Computed values

Crystal; Symmetry; Method; Density [g/cm³]; Mean distance to the nearest neighbour [Å]; Lattice constant a [Å]; Lattice constant b [Å]; Lattice constant c [Å]; Mean distance from the Li site to its first shell of neighbours [Å]
orthorhombic ordered LiCl0.5I0.5; Amm2; rev-vdW-DF2; 3.044; 2.555; 3.878; 3.831; 12.94; 3.038